Computed values

formula	symmetry	system	method	mean nearest-neighbour (NN) spacing [Å]	height difference between the highest and lowest nuclei in the film [Å]	minimum nearest-neighbour distance [Å]
VWN2(10-10) surface	P-3m1	4.9 Å film	PBE	2.038	3.707	2.014